O vacancy near the interface of monoclinic ZrO2(001) on amorphous SiO2, d = 0.6 Å from interface 2 into a-SiO2, first shell 1 Si / 1 Zr
functional: DFT (r2SCAN)
remark: one site in one model; not converged with the cell's size; the same calculation in HSE06 missed its lab check
thermodynamic transition level ε(+2/0) referenced to the valence band maximum of monoclinic ZrO2: 3.00 eV